r²SCAN gives a substitutional Pd impurity at the Pt site (PdPt) (next to 12 Cu) in orthorhombic Cu8AgPt3 in Pmmm (1 in 12) a density of states within about 0.4 eV of the Fermi level of 0.406 states/eV per atom.